Calculated properties

formula & space group & functional & ε2 at 0.5 eV excluding the intraband (Drude) term & ε2 at 0.75 eV excluding the intraband (Drude) term & ε2 at 1 eV excluding the intraband (Drude) term & ε2 at 1.25 eV excluding the intraband (Drude) term & ε2 at 1.5 eV excluding the intraband (Drude) term & ε2 at 2 eV excluding the intraband (Drude) term \\
\hline
Cs₃Pb₂Cl₉ & No. 164 & r2SCAN+rVV10 & 17 & 5.1 & 2.5 & 2.3 & 0.86 & 1.4 \\